DFT results

Calculations on the reaction O-GaEt2* + O3 → O-GaEt(CH2CH2-OOOH)* (oxidant's insertion; following O-H* + GaEt3 → O-GaEt2* + C2H6; the grafted Ga is bonded to one O and one OH of the surface) on SiO₂(101) surface (α-cristobalite) bearing 4.9 OH/nm² as single silanols (surface supercell of 1.63 nm²) with RPBE//r2SCAN+rVV10 (remark: not checked against measurements; a higher saddle may lie on the way; a lower path may exist; one determinant describes ozone poorly) yield a ΔE‡ measured from the infinitely separated reactants of 0.23 eV and a reverse activation barrier E_a(rev) of 1.61 eV.